crystal & space group & theory & result \\
\hline
CuZn$_{14}$Ga$_3$Al$_6$TaV$_7$N$_{32}$ & P1 & hybrid DFT (HSE06) & calculated VBM–CBM gap 2.05 eV \\
CsNb2Ir17 & P-3m1 & DFT (r2SCAN) & ρ 15.24 g/cm³; ΔE vs. competing phases 370 meV per atom; cohesive energy E$_c$ 6.64 eV per atom; Fermi-level density of states 1.01 per eV per atom \\